Simulation summary

formula & symmetry & system & method & remark & result \\
\hline
(101)-oriented alpha-cristobalite SiO2 with 4.9 Q3 Si-OH surface sites per nm² & - & band of the bend of CH bonded to two C (mixed with the rock of CH3 bonded to O; the 2nd highest in wavenumber of 8 such; 2 modes per cell) at the reacting site after the step O-H* + SiPh(OMe)3 → O-SiPh(OMe)2* + MeOH, in-plane cell area of 1.6 nm² & rev-vdW-DF2 & such values missed their lab check in r2SCAN+rVV10; the product may have lower forms & harmonic band position averaged over modes with intensities as weights 1171 1/cm \\
HfO2 & Pca2_1 & tantalum-scandium pair (Ta(Hf)–Sc(Hf)), charge -1, spin 1/2, about C1 symmetry, nucleus: Hf with 7 O at 2.03 to 2.26 Å, 3.41 Å from the atom with the most spin & DFT-HSE06 & the electron may be partly the host's own & net spin within the atom's Voronoi cell 0.007 electrons; d-projected spin magnetization within the atom's PAW sphere 0.006 electrons \\